Co at the Σ3 (111)[1-10] symmetric tilt grain boundary in bcc Nb, one solute atom per 0.76 nm² | DFT (r2SCAN) (remark: not checked against measurements; a lower structure of the clean boundary exists; the host has moments that may be an artifact) | free-surface segregation energy, ΔE_seg^FS, relative to substitutional solute in bulk Nb, for the lowest-energy site on either fracture surface (negative = segregation favored): -0.58 eV
the gas-phase ligand exchange SiCl(CH3)3 + Si2H6 → SiHCl(CH3)2 + CH3SiH2SiH3 | transition-state theory with Eckart tunneling on ωB97M-V//ωB97X-D3(BJ) (remark: not checked against measurements) | log10 of the per-collision reaction probability at 100 °C in the high-pressure limit: -44.7 | log10 of the per-collision reaction probability at 200 °C in the high-pressure limit: -36.5 | log10 of the per-collision reaction probability at 300 °C in the high-pressure limit: -31.1 | log10 of the per-collision reaction probability at 400 °C in the high-pressure limit: -27.3